crystal & space group & functional & spectral reflectance R(λ) at 450 nm [%] & spectral reflectance R(λ) at 550 nm [%] & spectral reflectance R(λ) at 633 nm [%] & spectral reflectance R(λ) at 650 nm [%] \\
\hline
Y$_2$Cu$_2$Al & Immm & r2SCAN & 47 & 65 & 69 & 69 \\